First-principles data

compound & case & theory & remark & core-electron binding energy shift ΔCEBE of Ga 2p from the Ga mean in the defect-free film [eV] \\
\hline
low-density a-InGaZnO4 model with ρ = 5.53 g·cm⁻³ & Ga atom (neighbours O at 1.84, 1.85 and 1.89 Å; H at 1.58 Å; nearest metal Zn at 3.01 Å; 1.58 Å from the defect) at an O vacancy holding one H (charge -1; as H on metal; the missing O was bonded to 2 In and 1 Ga; nearest metals Ga at 2.0 Å, In at 2.6 Å, In at 2.9 Å, Ga at 2.9 Å and Zn at 3.3 Å) & r2SCAN ΔSCF & not checked against measurements; a learned potential made the glass; metals trap two of the electrons, and in HSE06 such forms are almost never as stable as charge +1; without the cell's charged background, about 0.2 eV higher per unit of positive charge & -0.30 \\